Calculated properties

Li2AlBS4 (I-4) / DFT-PBE / electron effective mass: 0.46 m₀
BiSbTe3 (R3m), 2D sheet, 1L nanosheet / r2SCAN+rVV10 (remark: doubtful) / ionization potential: 5.29 eV
MgZnO2 (R-3m), neutral zinc-site vacancy (V_{Zn}), +2.4% equibiaxial strain in (0001) ∥ cubic {111}, supercell size: 28 atoms / PBE0 / computed energy gap between occupied and unoccupied states: 0.000 eV / cell spin magnetic moment: 2 μB / highest spin magnetic moment among all atomic sites: 0.184 μB
kyanite (Al2SiO5) (P-1), neutral oxygen-site vacancy (V_{O}) (site 5 of 10), 32-atom host supercell / DFT-PBEsol / average nearest-neighbor outward relaxation at the defect site: -0.019 Å / greatest distance moved by any host atom: 0.068 Å
Ag2NiSn (P4/nmm), neutral silver-site vacancy (V_{Ag}) (13-fold site), 32-atom supercell, elemental reference states / DFT-PBE (remark: doubtful: it includes the strain energy of another functional's geometry) / E_f: 0.14 eV
alpha-quartz silica, (0001)-oriented surface, 5.5 Å thick / DFT-PBE / ionization potential: 8.25 eV; vs experiment: SiO2 (amorphous): ionisation energy 9.4 eV
akimotoite (magnesium metasilicate), (0001)-oriented surface, 9.1 Å thick / r2SCAN+rVV10 / computed E_g^dir: 4.855 eV; vs experiment: bulk MgSiO3 (enstatite, Pbca): band gap 8.8 eV (300 K, normal-incidence specular reflectance)
TaW2N3 (P-6m2), oxygen substitutional on nitrogen (O_{N}) (site 3 of 4), doped with 5.56% oxygen / DFT-PBEsol / cell length a: 2.880 Å / c lattice constant: 17.34 Å / average distance from the dopant site to its 6 nearest neighbors: 2.327 Å / ΔV_atom/V_atom: 0.882 %
CdSnI3Br (Cm) / rev-vdW-DF2 / cell length a: 13.88 Å / lattice constant b: 4.302 Å / c lattice constant: 7.559 Å / crystallographic density D_x: 5.185 g/cm³ / ⟨d_NN⟩: 2.968 Å / angle between the a and c axes of the conventional cell: 101.0 °
Zn3CdSe4 (P-43m), magnesium substitutional on cadmium (Mg_{Cd}), 1 out of 4 / DFT-PBE / ΔE_sub: -1.28 eV
Cu3NiZn4 (I4/mmm) / PET-OMat-S (machine-learned potential) / V/N: 12.7 Å³/atom
SiGe (Cm), Bi substituting for Ge (site 3 of 6), 1 in 18 / DFT-r2SCAN (remark: doubtful) / ΔE_sub: 1.35 eV